r²SCAN+rVV10 run on BaZrCl6 in R-3 finished: maximum zone-center phonon frequency without the nonanalytic correction = 329 1/cm, wavenumber of the most intense Raman band in the 120–400 cm⁻¹ region = 169 1/cm, Raman scattering efficiency of the strongest peak in the 120–400 cm⁻¹ range = 208.1 10⁻⁹ per cm and steradian, total Raman dS/dΩ (non-LO modes, 120–400 cm⁻¹) = 450.8 10⁻⁹ per cm and steradian, integrated intensity of the strongest Raman peak between 120 and 400 cm⁻¹ relative to the whole spectrum = 43 %
r²SCAN+rVV10 run on ThScIn2Sn4 in P4/mmm finished: maximum zone-center phonon frequency without the nonanalytic correction = 167 1/cm, minimum optical vibrational frequency = 59 1/cm, frequency of Sc vibrating in phase with its periodic images = 130 1/cm
r²SCAN+rVV10 run on MoO2Cl2·H2O in Pmn21 finished: maximum zone-center phonon frequency without the nonanalytic correction = 3716 1/cm, frequency ω of the phonon with the highest Raman intensity = 771 1/cm, scattering efficiency S of the strongest band at Raman shifts above 50 cm⁻¹ = 2589.4 10⁻⁹ per cm and steradian, combined scattering efficiency of all Raman peaks above 50 cm⁻¹ (longitudinal optical phonons omitted) = 5364.2 10⁻⁹ per cm and steradian, Raman peak area ratio A_strongest/A_total for non-LO modes above 50 cm⁻¹ = 48 %
r²SCAN run on K2S2O5 in P21/m finished: maximum zone-center phonon frequency without the nonanalytic correction = 1176 1/cm, wavenumber of the most intense Raman band in the 120–400 cm⁻¹ region = 231 1/cm, Raman scattering efficiency of the strongest peak in the 120–400 cm⁻¹ range = 188.8 10⁻⁹ per cm and steradian, total Raman dS/dΩ (non-LO modes, 120–400 cm⁻¹) = 268.7 10⁻⁹ per cm and steradian, integrated intensity of the strongest Raman peak between 120 and 400 cm⁻¹ relative to the whole spectrum = 40 %
r²SCAN run on Cs2PdF6 in Fm-3m finished: maximum zone-center phonon frequency without the nonanalytic correction = 587 1/cm, frequency ω of the phonon with the highest Raman intensity = 220 1/cm, scattering efficiency S of the strongest band at Raman shifts above 50 cm⁻¹ = 114.5 10⁻⁹ per cm and steradian, combined scattering efficiency of all Raman peaks above 50 cm⁻¹ (longitudinal optical phonons omitted) = 274.3 10⁻⁹ per cm and steradian, Raman peak area ratio A_strongest/A_total for non-LO modes above 50 cm⁻¹ = 42 %
r²SCAN run on CsIn4SbAs in I-4m2 finished: maximum zone-center phonon frequency without the nonanalytic correction = 193 1/cm, minimum optical vibrational frequency = 17 1/cm, frequency of Cs vibrating in phase with its periodic images = 30 1/cm
r²SCAN run on Rh3InH in Pm-3m finished: maximum zone-center phonon frequency without the nonanalytic correction = 542 1/cm, minimum optical vibrational frequency = 133 1/cm, frequency of H vibrating in phase with its periodic images = 531 1/cm
r²SCAN+rVV10 run on ScGeS3 in P-31m finished: maximum zone-center phonon frequency without the nonanalytic correction = 390 1/cm, frequency ω of the phonon with the highest Raman intensity = 310 1/cm, scattering efficiency S of the strongest band at Raman shifts above 50 cm⁻¹ = 4100.4 10⁻⁹ per cm and steradian, combined scattering efficiency of all Raman peaks above 50 cm⁻¹ (longitudinal optical phonons omitted) = 9252.3 10⁻⁹ per cm and steradian, Raman peak area ratio A_strongest/A_total for non-LO modes above 50 cm⁻¹ = 44 %